First-principles data

## cubic NiAs2(111) surface (space group Fm-3m, cubic), 6.7 Å film
DFT (PBEsol) results
work function: 4.62 eV

## monoclinic W6C5(110) surface (space group C2/m, monoclinic), 8.7 Å film
DFT-LDA results
work function: 4.69 eV

## orthorhombic CuBaF4(010) surface (space group Cmc21, orthorhombic), 21.4 Å film
r2SCAN meta-GGA results
work function: 5.60 eV

## trigonal ScGaO3 (space group P3m1, trigonal), free-standing 2D crystal, 4 layers
HSE06 hybrid DFT results
remark: doubtful: the k-mesh, or the interpolation on it, may be too coarse
work function: 4.53 eV